{"compound": "zincblende BN", "system": "diffusion of B-site Sn via B vacancies, path: the lowest for long-range travel, charge -2", "method": "DFT-HSE06", "remark": "not checked against measurements", "minimum eigenvalue of ΔP_ij = P_ij(saddle) − ⟨P_ij(ground state)⟩, averaged over orientations, P being the elastic dipole tensor (positive for expansion) [eV]": -9.6, "second-largest eigenvalue of the migration dipole tensor P_sad − ⟨P_gs⟩, ground state averaged over its orientations, positive sign for dilation [eV]": -1.2, "largest principal value of the saddle-point elastic dipole tensor relative to the orientationally averaged ground-state dipole tensor (positive for lattice expansion) [eV]": 19.7}
{"compound": "monoclinic ZrO2", "space_group": "P21/c", "system": "Sb migration by the interstitial mechanism, path: the lowest for long-range travel within one plane, charge -1", "method": "DFT-HSE06", "remark": "a rival form or path lies close; not checked against measurements", "minimum eigenvalue of ΔP_ij = P_ij(saddle) − ⟨P_ij(ground state)⟩, averaged over orientations, P being the elastic dipole tensor (positive for expansion) [eV]": 2.6, "second-largest eigenvalue of the migration dipole tensor P_sad − ⟨P_gs⟩, ground state averaged over its orientations, positive sign for dilation [eV]": 16.3, "largest principal value of the saddle-point elastic dipole tensor relative to the orientationally averaged ground-state dipole tensor (positive for lattice expansion) [eV]": 20.3}
{"compound": "zircon (ZrSiO4)", "system": "diffusion of O-site C via O vacancies, path: the lowest for long-range travel, charge -2", "method": "DFT-HSE06", "remark": "not checked against measurements", "minimum eigenvalue of ΔP_ij = P_ij(saddle) − ⟨P_ij(ground state)⟩, averaged over orientations, P being the elastic dipole tensor (positive for expansion) [eV]": -25.9, "second-largest eigenvalue of the migration dipole tensor P_sad − ⟨P_gs⟩, ground state averaged over its orientations, positive sign for dilation [eV]": -15.1, "largest principal value of the saddle-point elastic dipole tensor relative to the orientationally averaged ground-state dipole tensor (positive for lattice expansion) [eV]": 2.7}
{"compound": "C-type Sc2O3", "system": "diffusion of O-site F via O vacancies, path: the lowest for long-range travel, charge +3", "method": "DFT-r2SCAN", "remark": "the pair may not be bound; a rival form or path lies close; not checked against measurements", "minimum eigenvalue of ΔP_ij = P_ij(saddle) − ⟨P_ij(ground state)⟩, averaged over orientations, P being the elastic dipole tensor (positive for expansion) [eV]": 0.3, "second-largest eigenvalue of the migration dipole tensor P_sad − ⟨P_gs⟩, ground state averaged over its orientations, positive sign for dilation [eV]": 4.2, "largest principal value of the saddle-point elastic dipole tensor relative to the orientationally averaged ground-state dipole tensor (positive for lattice expansion) [eV]": 7.3}
{"compound": "3C-Ag", "system": "diffusion of Ag-site Nb via Ag vacancies, path: the lowest for long-range travel", "method": "DFT-r2SCAN", "remark": "a rival form or path lies close; the same calculation in PBEsol missed its lab check", "minimum eigenvalue of ΔP_ij = P_ij(saddle) − ⟨P_ij(ground state)⟩, averaged over orientations, P being the elastic dipole tensor (positive for expansion) [eV]": -2.7, "second-largest eigenvalue of the migration dipole tensor P_sad − ⟨P_gs⟩, ground state averaged over its orientations, positive sign for dilation [eV]": 0.9, "largest principal value of the saddle-point elastic dipole tensor relative to the orientationally averaged ground-state dipole tensor (positive for lattice expansion) [eV]": 5.3}
{"compound": "θ-Al2O3", "system": "migration of the La interstitial, path: the lowest for long-range travel along one line, charge +3", "method": "DFT-r2SCAN", "remark": "a rival form or path lies close; not checked against measurements", "minimum eigenvalue of ΔP_ij = P_ij(saddle) − ⟨P_ij(ground state)⟩, averaged over orientations, P being the elastic dipole tensor (positive for expansion) [eV]": -5.1, "second-largest eigenvalue of the migration dipole tensor P_sad − ⟨P_gs⟩, ground state averaged over its orientations, positive sign for dilation [eV]": 5.7, "largest principal value of the saddle-point elastic dipole tensor relative to the orientationally averaged ground-state dipole tensor (positive for lattice expansion) [eV]": 21.9}
{"compound": "cubic BAs", "space_group": "F-43m", "system": "migration of the Ta interstitial, path: the lowest for long-range travel, charge 0", "method": "DFT-PBEsol", "remark": "a rival form or path lies close; not checked against measurements", "minimum eigenvalue of ΔP_ij = P_ij(saddle) − ⟨P_ij(ground state)⟩, averaged over orientations, P being the elastic dipole tensor (positive for expansion) [eV]": -6.7, "second-largest eigenvalue of the migration dipole tensor P_sad − ⟨P_gs⟩, ground state averaged over its orientations, positive sign for dilation [eV]": -4.0, "largest principal value of the saddle-point elastic dipole tensor relative to the orientationally averaged ground-state dipole tensor (positive for lattice expansion) [eV]": 29.8}